Q: What does DFT-r2SCAN give for RhCoBaGe2(103) surface [I-4m2] (Rh-terminated, with Ge beneath)?
A: The workfunction is 3.69 eV.